Formula  Space group  Method  Conduction-band effective mass [mₑ]
K2Li2Cd2Se3S  C2, monoclinic  r2SCAN+D3(BJ)  0.23